| Crystal | Space group | Case | Theory | Computed band gap [eV] |
|---|---|---|---|---|
| hexagonal ordered In0.5Ga0.5S | P63mc | nanosheet, 1L | HSE06@PBE | 2.85 |